First-principles data

amorphous InGaZnO_x (In/Ga/Zn molar ratio 4/2/3), In atom (with a share of the trapped electrons; neighbours O at 2.11, 2.15, 2.27 and 2.45 Å; nearest metal Ga at 2.71 Å; 1.77 Å from the defect) at an O vacancy holding one H (charge -1; as H on metal; the missing O was bonded to 1 In, 1 Ga and 1 Zn; nearest metals Ga at 1.4 Å, In at 1.8 Å, Zn at 2.2 Å, In at 3.2 Å and Zn at 3.3 Å) by r²SCAN (remark: a learned potential made the glass; it may ionize in a larger cell; metals trap two of the electrons, and in HSE06 such forms are almost never as stable as charge +1) -> gain of s electrons in the atom's sphere (relative to the same atom without the defect) 0.15
InGaZnO4 in a low-density amorphous state at 4.75 g/cm³, In atom (with a share of the trapped electrons; neighbours O at 2.21, 2.24 and 2.26 Å; nearest metal Zn at 2.76 Å; 3.15 Å from the defect) at interstitial H (charge -1; as a hydroxyl; nearest metals In at 2.6 Å, Zn at 2.7 Å, In at 2.7 Å, Ga at 3.0 Å and Ga at 3.1 Å) by r²SCAN (remark: a learned potential made the glass; metals trap two of the electrons, and in HSE06 such forms are almost never as stable as charge +1) -> gain of s electrons in the atom's sphere (relative to the same atom without the defect) 0.23
amorphous InGaZnO_x (In/Ga/Zn molar ratio 5/1/3), Zn atom (with a share of the trapped electrons; neighbours O at 1.98, 2.06, 2.09 and 2.22 Å; nearest metal In at 2.55 Å; 2.3 Å from the defect) at an O vacancy holding one H (charge -1; as H on metal; the missing O was bonded to 2 In, 1 Ga and 1 Zn; nearest metals Ga at 2.0 Å, In at 2.2 Å, In at 2.2 Å, Zn at 2.3 Å and In at 3.4 Å) by r²SCAN (remark: a learned potential made the glass; it may ionize in a larger cell; metals trap two of the electrons, and in HSE06 such forms are almost never as stable as charge +1) -> gain of s electrons in the atom's sphere (relative to the same atom without the defect) 0.07
a-InGaO (In:Ga = 3:1), Ga atom (with a share of the trapped electrons; neighbours O at 1.86, 1.88 and 1.89 Å; nearest metal In at 2.74 Å; 1.31 Å from the defect) at an O vacancy holding one H (charge -1; as H on metal; the missing O was bonded to 3 In and 1 Ga; nearest metals Ga at 1.3 Å, In at 1.7 Å, In at 2.6 Å, In at 2.6 Å and In at 3.7 Å) by r²SCAN (remark: a learned potential made the glass; metals trap two of the electrons, and in HSE06 such forms are almost never as stable as charge +1) -> gain of s electrons in the atom's sphere (relative to the same atom without the defect) 0.06
amorphous Ga2O3, Ga atom (with a share of the trapped electrons; neighbours O at 1.89, 1.89 and 1.92 Å; nearest metal Ga at 2.44 Å; 2.37 Å from the defect) at interstitial H (charge -1; as a hydroxyl; nearest metals Ga at 2.4 Å, Ga at 2.5 Å, Ga at 2.5 Å, Ga at 2.6 Å and Ga at 2.7 Å) by r²SCAN (remark: a learned potential made the glass; metals trap two of the electrons, and in HSE06 such forms are almost never as stable as charge +1; includes a lasting rearrangement of the glass) -> gain of s electrons in the atom's sphere (relative to the same atom without the defect) 0.11
amorphous InGaZnO_x (In/Ga/Zn molar ratio 2/1/1), In atom (with a share of the trapped electrons; neighbours O at 2.16, 2.17 and 2.38 Å; nearest metal Zn at 2.71 Å; 5.19 Å from the defect) at interstitial H (charge -1; as a hydroxyl; nearest metals In at 2.5 Å, In at 2.7 Å, Zn at 2.8 Å, Zn at 2.8 Å and In at 2.9 Å) by r²SCAN (remark: a learned potential made the glass; the structure isn't a minimum in HSE06; metals trap two of the electrons, and in HSE06 such forms are almost never as stable as charge +1; includes a lasting rearrangement of the glass) -> gain of s electrons in the atom's sphere (relative to the same atom without the defect) 0.22
amorphous InGaZnO_x (In/Ga/Zn molar ratio 1/2/1), In atom (with a share of the trapped electrons; neighbours O at 2.09, 2.12 and 2.21 Å; nearest metal Ga at 2.56 Å; 6.19 Å from the defect) at interstitial H (charge -1; as a hydroxyl; nearest metals Zn at 2.3 Å, Ga at 2.4 Å, Zn at 2.9 Å, In at 2.9 Å and Ga at 3.0 Å) by r²SCAN (remark: a learned potential made the glass; metals trap two of the electrons, and in HSE06 such forms are almost never as stable as charge +1; includes a lasting rearrangement of the glass) -> gain of s electrons in the atom's sphere (relative to the same atom without the defect) 0.16
a-InZnO (In:Zn = 5:1), In atom (with a share of the trapped electrons; neighbours O at 2.16, 2.18, 2.26, 2.33 and 2.62 Å; nearest metal In at 2.76 Å; 2.53 Å from the defect) at interstitial H (charge -1; as a hydroxyl; nearest metals In at 2.5 Å, In at 2.6 Å, In at 2.6 Å, In at 2.7 Å and In at 3.0 Å) by r²SCAN (remark: a learned potential made the glass; it may ionize in a larger cell; metals trap two of the electrons, and in HSE06 such forms are almost never as stable as charge +1; includes a lasting rearrangement of the glass) -> gain of s electrons in the atom's sphere (relative to the same atom without the defect) 0.13
amorphous InGaZnO_x (In/Ga/Zn molar ratio 2/1/2), Zn atom (with a share of the trapped electrons; neighbours O at 1.94, 2.01 and 2.03 Å; nearest metal In at 2.53 Å; 4.33 Å from the defect) at interstitial H (charge -1; as a hydroxyl; nearest metals Zn at 2.6 Å, In at 2.7 Å, In at 2.7 Å, Zn at 2.9 Å and In at 2.9 Å) by r²SCAN (remark: a learned potential made the glass; it may ionize in a larger cell; metals trap two of the electrons, and in HSE06 such forms are almost never as stable as charge +1) -> gain of s electrons in the atom's sphere (relative to the same atom without the defect) 0.08
a-GaZnO (Ga:Zn = 1:2), Ga atom (with a share of the trapped electrons; neighbours O at 1.81, 1.93 and 1.93 Å; nearest metal Ga at 2.52 Å; 1.5 Å from the defect) at an O vacancy (charge 0; the missing O was bonded to 2 Ga and 1 Zn; nearest metals Ga at 1.5 Å, Ga at 1.6 Å, Zn at 2.0 Å, Zn at 2.7 Å and Zn at 3.6 Å) by r²SCAN (remark: a learned potential made the glass) -> gain of s electrons in the atom's sphere (relative to the same atom without the defect) 0.07
amorphous Ga-Zn oxide (Ga:Zn = 2:1), Ga atom (with a share of the trapped electrons; neighbours O at 1.84, 1.88 and 2.00 Å; nearest metal Zn at 2.49 Å; 2.49 Å from the defect) at interstitial H (charge -1; as a hydroxyl; nearest metals Ga at 2.5 Å, Ga at 2.5 Å, Zn at 2.6 Å, Zn at 2.7 Å and Ga at 3.1 Å) by r²SCAN (remark: a learned potential made the glass; metals trap two of the electrons, and in HSE06 such forms are almost never as stable as charge +1; includes a lasting rearrangement of the glass) -> gain of s electrons in the atom's sphere (relative to the same atom without the defect) 0.08
amorphous InGaZnO_x (In/Ga/Zn molar ratio 5/1/6), In atom (with a share of the trapped electrons; neighbours O at 2.10, 2.21, 2.26 and 2.60 Å; nearest metal In at 2.86 Å; 4.55 Å from the defect) at interstitial H (charge -1; as a hydroxyl; nearest metals Zn at 2.4 Å, Zn at 2.5 Å, In at 2.6 Å, In at 2.6 Å and In at 3.1 Å) by r²SCAN (remark: a learned potential made the glass; it may ionize in a larger cell; metals trap two of the electrons, and in HSE06 such forms are almost never as stable as charge +1; includes a lasting rearrangement of the glass) -> gain of s electrons in the atom's sphere (relative to the same atom without the defect) 0.17
a-GaZnO (Ga:Zn = 1:5), Zn atom (with a share of the trapped electrons; neighbours O at 1.88, 1.99 and 2.09 Å; nearest metal Zn at 2.49 Å; 1.83 Å from the defect) at an O vacancy (charge 0; the missing O was bonded to 1 Ga and 3 Zn; nearest metals Zn at 1.3 Å, Zn at 1.6 Å, Zn at 1.8 Å, Ga at 2.3 Å and Zn at 3.3 Å) by r²SCAN (remark: a learned potential made the glass) -> gain of s electrons in the atom's sphere (relative to the same atom without the defect) 0.07
amorphous Ga-Zn oxide (Ga:Zn = 1:1), Zn atom (with a share of the trapped electrons; neighbours O at 2.00, 2.09 and 2.10 Å; nearest metal Zn at 2.50 Å; 4.71 Å from the defect) at interstitial H (charge -1; as a hydroxyl; nearest metals Ga at 2.3 Å, Zn at 2.5 Å, Zn at 2.8 Å, Zn at 2.9 Å and Zn at 3.0 Å) by r²SCAN (remark: a learned potential made the glass; metals trap two of the electrons, and in HSE06 such forms are almost never as stable as charge +1; includes a lasting rearrangement of the glass) -> gain of s electrons in the atom's sphere (relative to the same atom without the defect) 0.07
amorphous InGaZnO_x (In/Ga/Zn molar ratio 1/1/2), In atom (with a share of the trapped electrons; neighbours O at 2.13, 2.16, 2.22 and 2.28 Å; nearest metal In at 2.94 Å; 2.8 Å from the defect) at interstitial H (charge -1; as a hydroxyl; nearest metals Zn at 2.3 Å, In at 2.5 Å, In at 2.8 Å, Zn at 2.8 Å and Ga at 3.1 Å) by r²SCAN (remark: a learned potential made the glass; it may ionize in a larger cell; metals trap two of the electrons, and in HSE06 such forms are almost never as stable as charge +1; includes a lasting rearrangement of the glass) -> gain of s electrons in the atom's sphere (relative to the same atom without the defect) 0.12
amorphous InGaZnO_x (In/Ga/Zn molar ratio 3/1/2), In atom (with a share of the trapped electrons; neighbours O at 2.13, 2.14 and 2.26 Å; nearest metal Zn at 2.57 Å; 2.4 Å from the defect) at interstitial H (charge -1; as a hydroxyl; nearest metals In at 2.4 Å, In at 2.5 Å, Ga at 2.6 Å, Zn at 2.7 Å and Zn at 2.8 Å) by r²SCAN (remark: a learned potential made the glass; metals trap two of the electrons, and in HSE06 such forms are almost never as stable as charge +1) -> gain of s electrons in the atom's sphere (relative to the same atom without the defect) 0.17